Simulation summary

half-Heusler NbCoSn / r2SCAN / κL along the highest-κ direction at 300 K (r2SCAN, BTE): 22.62 W/m·K
(BF3)(SeOF2)(CF4)2 (space group P1), (111)-oriented surface / r2SCAN+D4 / γ_surf: 0.1 J m-2
BaLaThTe3 (space group P3m1), wavelength: 633, thickness: 10 / r2SCAN / color coordinate b*: 13 / chroma √(a*² + b*²): 13 / solar-weighted absorptance of a planar surface: 59 % / visible light transmittance of a film 10 nm thick: 66 % / width of the hyperbolic energy window: 0.22 eV / polarised reflectance contrast ΔR at 633 nm: 1 points
Zn2BiSb3 (space group P2_1/c), (210)-oriented surface / r2SCAN / γ_surf: 0.3 J m-2
Li3YSb2 (space group P-3m1) / r2SCAN+rVV10 / bulk modulus K: 48 GPa
SmHgW2O8 (space group P-1), (011)-oriented surface / r2SCAN+rVV10 (remark: perhaps lowered by a distortion) / γ_surf: 0.8 J m-2
RaNiO3 (space group P63/mmc) / r2SCAN / calculated band gap: 1.6 eV
Al4GeTe (space group P4/nmm), (001)-oriented surface / r2SCAN+rVV10 / work function φ: 4.1 eV
Li2MgHgP2 (space group I-42d) / r2SCAN / bulk modulus K: 58 GPa
BaCu2SnTe4 (space group Ama2), temperature: 300, bands: hse06, carriers: holes, doping: 19 / AMSET without the carriers' screening of phonons (r2SCAN's bands fitted to HSE06's, with spin-orbit coupling) / Seebeck coefficient calculated with AMSET at 300 K and a hole concentration of 10¹⁹ cm⁻³: 263 uV/K / p-type PF_max (AMSET, 300 K): 10.3 μW/(cm K²) / (S²σ)_max for hole doping along the highest-PF axis (AMSET, T = 300 K): 12.6 μW/(cm K²) / p-type power factor anisotropy at 300 K (AMSET, best-axis peak over worst-axis value at the same doping): 1.4 / peak p-type ZT at 300 K with an assumed lattice thermal conductivity: 0.22
CdGa2GeAs4 (space group Pmn2_1) / HSE06 / calculated band gap: 1.0 eV
V2Mo3O14 (space group P2/c) / r2SCAN+U / formation enthalpy: -2.0 eV/atom
Gd3Au5O12 (space group P-1) / HSE06 (remark: the magnetic order is undecided) / magnetic moment: 0.0 Bohr magnetons per atom
BiSbS3 (space group Pnma) / HSE06+D3 / atomic volume: 23 Å³/atom
Sr2BiI (space group Fd-3m), temperature: 300 / r2SCAN+rVV10 / κL along the highest-κ direction at 300 K (r2SCAN, BTE): 0.91 W/m·K / average lattice thermal conductivity κL at 300 K without isotope scattering (Boltzmann transport equation, r2SCAN): 0.91 W/m·K / four-phonon scattering fraction for heat-carrying modes at 300 K from the Boltzmann transport equation with r2SCAN: 11.8 % / κ-weighted median phonon MFP (r2SCAN, BTE, 300 K): 66.5 nm / r2SCAN phonon thermal conductivity in the a direction at 300 K from Boltzmann transport theory: 0.91 W/m·K / lattice thermal conductivity along the b axis at 300 K (BTE, r2SCAN): 0.91 W/m·K
Cu3VO6 (space group Cmc2_1) / HSE06, on the structure from r2SCAN+U, of the electrons alone, at long wavelengths / birefringence magnitude: 0.491 / refractive index n: 2.183
La3TaV2O9 (space group P21/c), gap: own, wavelength: 589, thickness: 50 / r2SCAN+U / calculated absorption onset offset E_onset − Eg: 0.13 eV / calculated Kane energy parameter of the lowest vertical band-to-band transition: 0.01 eV / optical constant n at 589 nm: 1.71 / birefringence Δn at 589 nm: 0.381
2H-SiC (space group P63mc), temperature: 300 / Boltzmann equation in the hybrid HSE06 / HSE06-BTE ⟨κl⟩ at 300 K: 529.95 W/m·K / lattice thermal conductivity along the least conductive direction at 300 K (BTE, HSE06): 481.74 W/m·K / lattice thermal conductivity anisotropy ratio κ_max/κ_min at 300 K (BTE, HSE06): 1.15 / phonon ⟨Γ/ω⟩ at 300 K (HSE06, BTE): 0.13 % / relative coherence contribution to the lattice thermal conductivity at 300 K (BTE, HSE06): 0.01 %; vs expt.: SiC (6H, P63mc): thermal conductivity = 5 W/(cm K)
Pb2Bi2Te2Se3 (space group P-3m1) / HSE06+D3 / calculated band gap: 0.5 eV
KNaTlBi (space group F-43m) / HSE06 (remark: without spin-orbit coupling) / calculated band gap: 0.7 eV
ZrTi2 (space group C2/m), (310) surface / r2SCAN / work function φ: 3.9 eV
delafossite SmCuO2, temperature: 300 / r2SCAN+U / r²SCAN+U Boltzmann transport lattice thermal conductivity κ_lat along [001] at 300 K: 14.42 W/m·K / r2SCAN+U isotope effect P = κ_pure/κ_nat − 1 on the lattice thermal conductivity at 300 K: 4.2 %
In3AsS3 (space group Cm) / HSE06 / calculated band gap: 1.2 eV
CaW4C4 (space group I4/m), (120)-oriented surface / PBEsol / γ_surf: 2.3 J m-2
ReOs2Al3Ge2 (space group P4mm) / r2SCAN / magnetic moment: 0.0 Bohr magnetons per atom
ordered AuSn0.5Ge0.5 (space group Pmmn) / r2SCAN / atomic volume: 21 Å³/atom
ErCo2B2C (space group I4/mmm) / r2SCAN / bulk modulus K: 191 GPa
double perovskite tricalcium tungstate / r2SCAN+U / crystal density: 5.17 g/cc / signed distance to the hull of all other phases (positive above): 8 meV per atom
LiInSn2 (space group P4/mmm) / r2SCAN / bulk modulus K: 45 GPa
GdLuO3 (space group R3c), (0001)-oriented surface / r2SCAN (remark: may be polar) / γ_surf: 1.6 J m-2
Pt7Te6 (space group R-3m) / r2SCAN+D4 / bulk modulus K: 64 GPa
LiLa2Mg16 (space group R3m), (10-14)-oriented surface / r2SCAN / γ_surf: 0.9 J m-2